First-principles data

BEEF-vdW predicts that YScPd4Cu2 [Cmmm] (remark: doubtful: it includes the strain energy of another functional's geometry) has a ΔH_mix relative to ScPd2Cu (I4/mmm) and YPd2Cu (I4/mmm) of 8.541 meV atom⁻¹.